Calculated properties

1. Si0.5Ge0.5(100)-(2×1), with one Cl on each dimer atom, etch step (*Ge)GeCl3 → *GeCl + GeCl2(g) (GeCl2 leaving; once the site has reacted with 2 Cl2), Ge site starting with three Ge–Cl bonds (2.17, 2.17, 2.18 Å) and one Ge–Ge bond (2.57 Å), 1.22 nm² periodic cell: RPBE//r²SCAN+rVV10 (remark: r2SCAN+rVV10 missed its lab check on barriers; a lower path may exist; includes the strain of a crowded layer; one random arrangement of the alloy) Ea -0.01 eV, reverse activation energy from the adsorbed products 1.11 eV, overall barrier including desorption (largest rise from any state to a later one) 0.00 eV
2. dehydrated a-SiO2 (1.4 free OH nm⁻², strained and exposed Si), reaction SiH3Cl → SiH3* + Cl* (opening one of the surface's Si-O bonds), in-plane cell area 1.45 nm²: optB88-vdW//r²SCAN+rVV10 (remark: r2SCAN+rVV10 missed its lab check on barriers; an unconfirmed saddle; one patch of a glass that a learned potential made; the slab has a lower form) activation energy from the adsorbed state 0.36 eV, saddle-point energy relative to the isolated reactants -0.20 eV
3. Ge(110):H (1 H per top Ge), etch step (*Ge)(*GeH)2GeH + H2(g) → (*Ge)(*GeH)GeH2 + *GeH2 (H2 breaking the Ge-Ge chain bond), A_cell = 1.36 nm²: RPBE//r²SCAN+rVV10 (remark: r2SCAN+rVV10 missed its lab check on barriers) activation barrier relative to the adsorbed reactants 2.93 eV, ΔETS vs. isolated reactants 2.95 eV, reverse activation barrier 1.68 eV
4. hydrogenated amorphous silicon carbide (SiC:H) with 42% H (modelled as Si40C44H60), reaction Si-H + NH3 → Si-NH2 + H2 of one molecule with one Si-H bond, at the bond with the lowest transition state found: r²SCAN+rVV10 (remark: barely checked against measurements; the glass is a bond-switching model; probably about 0.2 eV too low, to judge by coupled cluster on molecules) transition-state energy above the molecule's lowest state beside the bond 1.40 eV
5. otherwise Cl-passivated Si(001)-(2 × 1) surface, reaction CH3* + H* → CH4(g) (recombinative desorption) at the two atoms of one dimer (Si-CH3 and Si-H), A_cell = 2.36 nm²: HSE06-D3(BJ)//r²SCAN+rVV10 (remark: r2SCAN+rVV10 missed its lab check on barriers; the reference surface relaxed to a lower form) Ea 2.81 eV, reverse activation energy relative to the adsorbed products 0.94 eV
6. amorphous InGaZnO4 with 6.9 OH groups per square nanometer, reaction O-Ga(NMe2)2* + H2O → O-Ga(NMe2)(OH)* + HNMe2 (co-reactant's ligand exchange; following O-H* + Ga(NMe2)3 → O-Ga(NMe2)2* + HNMe2; the grafted Ga is bonded to one O and one OH of the surface), in-plane supercell area 1.16 nm²: HSE06-D3(BJ)//r²SCAN+rVV10 (remark: r2SCAN+rVV10 missed its lab check on barriers; a higher saddle may lie on the way; a lower path may exist; one patch of a glass that a learned potential made) activation barrier relative to the adsorbed state 0.77 eV, energy of the transition state above the separated reactants 0.16 eV, reverse activation energy from the adsorbed products 0.50 eV
7. clean (10-10) surface of AlN, reaction Ga (adatom) + Al (top layer) → Ga (top layer) + Al (adatom) (an adatom's exchange into the top layer), in-plane supercell area 1.23 nm²: ωB97M-V//r²SCAN+rVV10 (remark: not checked against measurements) Ea 2.72 eV, barrier for the reverse reaction 0.84 eV
8. m-HfO2(-111) fluorinated to 18.3 F per nm², ligand transfer F* + TiCl4 → Cl* + TiFCl3, which hands Cl to a top Hf atom (originally bonded to 5 F and 3 O; already with 1 Cl in place of as many F), 1.31 nm² slab cell: HSE06-D3(BJ)//r²SCAN+rVV10 (remark: r2SCAN+rVV10 missed its lab check on barriers; the saddle may be that of another motion; the starting surface has a lower form; the surface is metastable, as it has a lower form) activation barrier relative to the adsorbed state 0.40 eV, ΔETS (relative to the separated reactants) -0.32 eV, reverse activation energy from an intermediate 0.03 eV
9. β-Si3N4(0001) with 6.0 OH and 6.0 NH per nm², carrying the product of O-H* + Ru(tmm)(CO)3 → O-Ru(CO)3(tmm·H)*, reaction Ru(CO)3(tmm·H)* + H2 → Ru(CO)2(tmm·H)(H2)* + CO, in-plane cell area 1.50 nm²: HSE06-D3(BJ)//r²SCAN+rVV10 (remark: not checked against measurements; a lower path may exist; the ligand could probably leave far faster unaided; the slab has a lower form) activation energy from the adsorbed state 1.06 eV, saddle-point energy relative to the isolated reactants 0.97 eV
10. amorphous Al2O3, reaction Al-O + H2O → Al-OH + H-O of one molecule with one Al-O bond, at the bond with the lowest transition state found: PBE0-D3(BJ) on r²SCAN+rVV10 geometries (remark: barely checked against measurements; a learned potential made the glass; probably about 0.2 eV too low, to judge by coupled cluster on molecules; the search is unsure in glasses with a metal) transition-state energy above the molecule's lowest state beside the bond 0.11 eV
11. Co(0001) with a terrace Cl coverage of 7.1 nm⁻², etch step *CoCl2 + *Cl → CoCl3(g) (the Co is an adatom, and takes Cl from the terrace), 0.84 nm² slab cell: RPBE//r²SCAN+rVV10 (remark: not checked against measurements) Ea from the initial state of the path 0.11 eV, reverse activation energy from the adsorbed products 0.19 eV
12. Mo(110) with a terrace F coverage of 0.9 nm⁻², etch step *Mo + *F → MoF(g) (the Mo is an adatom, and takes F from the terrace), 1.12 nm² slab cell: RPBE//r²SCAN+rVV10 (remark: not checked against measurements; a higher saddle may lie on the way) Ea 0.31 eV, reverse activation energy from the adsorbed products 0.25 eV